DFT results

| Formula | System | Method | Remark | Result |
|---|---|---|---|---|
| bare monoclinic ZrO2(-111) | ordered monolayer of the amine C4H11N (R-NH2 → RNH2*, R = butyl), 2.25 molecules per nm², 1 per cell | r2SCAN+rVV10 on rev-vdW-DF2 geometries | not checked against measurements | reaction energy per molecule (from the uncoated surface and the gas, negative if favourable) -1.72 eV |
| an interstitial O2 molecule in amorphous In-Ga-Zn oxide (In:Ga:Zn = 3:1:1) | at a site beside a void where it rests at charge 0 as a triplet O2 molecule, with O bonded to no metal, and O bonded to no metal | HISS | a learned potential made the glass; not checked against measurements, and a related check on crystals missed; one site in one model; includes a lasting rearrangement of the glass | effective correlation energy U 0.49 eV |